With r2SCAN+rVV10, we obtain for the etch step (*Si)2SiI2 + I(g) → (*Si)SiI3 + *Si• (I• breaking the Si-Si back bond; once the site has reacted with 1 HI) on Si(100)-(2×1), with one H on each dimer atom (1.18 nm² cell) (remark: its electronic state is in doubt) a d(Si–I) of the new bond in the product of 2.47 Å.